{"compound": "Cr2O6Zn", "space_group": "No. 12", "method": "r2SCAN+U", "b-axis electron effective mass [m₀]": 2.8, "electron effective mass along a [m₀]": 14}
{"compound": "GeMg2Rh2", "space_group": "No. 127", "method": "r2SCAN", "Im ε_inter at ħω = 3 eV": 14, "Im ε_inter at ħω = 5 eV": 8.3}
{"compound": "Ga4PtRh3", "space_group": "No. 139", "method": "r2SCAN", "Rh 4d contribution to N(EF) in states per eV per Rh atom": 0.82, "Pt 5d contribution to N(EF) in states per eV per Pt atom": 0.36, "Ga 4s contribution to N(EF) in states per eV per Ga atom": 0.089, "Ga 4p contribution to N(EF) in states per eV per Ga atom": 0.24}
{"compound": "Cl6GaIn2Np", "space_group": "No. 146", "method": "r2SCAN+rVV10", "electron effective mass [m₀]": 15.00}
{"compound": "Fr2MgTe2", "space_group": "No. 72", "method": "r2SCAN+rVV10 shifted to the HSE06 gap", "direct optical absorption onset E_onset at 1 μm⁻¹ [eV]": 3.07, "computed excess of the optical onset over the energy gap [eV]": 0.39, "direct optical absorption onset E_onset at 10 μm⁻¹ [eV]": 3.75, "optical absorption coefficient for vertical transitions at a wavelength of 589 nm [per μm]": 0.00, "ideal solar cell efficiency for a 0.5 μm thick absorber with direct absorption only [%]": 3.3}
{"compound": "Cu12GeZn3", "space_group": "No. 123", "method": "r2SCAN", "first-neighbor distance r(Cu–Zn) [angstrom]": 2.55, "shortest Cu–Cu bond length [angstrom]": 2.56, "first-neighbor distance r(Cu–Ge) [angstrom]": 2.58}
{"compound": "ordered Hf0.5Zr0.5O2", "space_group": "No. 14", "method": "r2SCAN", "C46 [GPa]": -48.8}
{"compound": "C5H6S4", "space_group": "No. 15", "method": "r2SCAN+rVV10", "C11 [GPa]": 13.8, "C12 [GPa]": 7.1, "C13 [GPa]": 12.2, "C22 [GPa]": 16.8, "C23 [GPa]": 5.6, "C33 [GPa]": 18.5}